Within WC, SnP [I4mm, #107] is found to have an average DOS within approximately ±0.2 eV of the Fermi level of 0.250 states/eV per atom and a mean Fermi velocity ⟨vF⟩ of 13.56 10⁵ m/s.

an Au2InGa2(0001) slab [P63/mmc, #194] (6.6 Å film) was studied in r2SCAN, where its average DOS within approximately ±0.2 eV of the Fermi level equals 0.381 states/eV per atom.

Within PBEsol, the (110) surface of Zr2CN [P4/mmm] (13.8 Å film) is found to have an average DOS within approximately ±0.2 eV of the Fermi level of 0.259 states/eV per atom.

Within PBE, an Ir(110) slab (8.2 Å film) is found to have an average DOS within approximately ±0.2 eV of the Fermi level of 1.231 states/eV per atom.

Within PBE, a TaW(010) slab [Cmmm, #65] (4.6 Å film) is found to have an average DOS within approximately ±0.2 eV of the Fermi level of 1.292 states/eV per atom.

Within PBE, a WC-type NbN(11-20) slab (8.8 Å film) is found to have an average DOS within approximately ±0.2 eV of the Fermi level of 0.557 states/eV per atom.

Within r2SCAN, the (010) surface of CrSb2 [Pnnm] (3.4 Å film) (remark: not the ground state) is found to have an average DOS within approximately ±0.2 eV of the Fermi level of 0.658 states/eV per atom, an electron spin polarization in an energy window around EF of 6.91 % and a highest spin magnetic moment among all atomic sites of 3.931 Bohr magnetons.

The (11-20) surface of AuCuSn2 [P312] (3.7 Å film) was studied in r2SCAN, where its average DOS within approximately ±0.2 eV of the Fermi level equals 0.412 states/eV per atom.